Computed values

2H-WSe<sub>2</sub>, Cl<sub>Se</sub>–Cl<sub>Se</sub> complex, 2H polytype, at the measured lattice, charge -1, C2v but nearly D3h symmetry
functional: DFT-r2SCAN
Cl–W separation averaged over 3 neighbouring W atoms around the defect's other Cl atom: 2.549 Å
interatomic distance d_Cl–W averaged over 3 W atoms adjacent to one member of the defect's Cl pair: 2.548 Å
net integrated spin magnetization: 1 Bohr magnetons